Computed values

Formula	Symmetry	Theory	ΔE_f [eV/atom]	experiment
KFeO3	I4132	r²SCAN+U	-1.3	-
Cs3Mn5O12	P1	r²SCAN+U	-1.8	-
LiSnBr3	R3c	r²SCAN+rVV10	-1.2	-
P2H4S2	C2/c, monoclinic	r²SCAN+D4	0.0	-
Na2SnTeO6	R3	r²SCAN	-1.7	-
Li5AgS3	Imm2, orthorhombic	r²SCAN+rVV10	-1.3	-
Mn2Ge3O8	P4_332, cubic	r²SCAN+U+rVV10	-2.0	-
B2O3	I2_13, cubic	r²SCAN	-2.5	B2O3 (hexagonal, P3121): formation enthalpy = -1272.8 kJ/mol (298 K)
Li4Pd2SnSi	P-4m2	r²SCAN	-0.6	-
Li3Ni2Al3O8	R-3m	r²SCAN	-2.5	-
Ba2Al2ZrO7	C2/c, monoclinic	r²SCAN	-3.4	-
CsWOF5	Cm, monoclinic	r²SCAN+rVV10	-3.0	-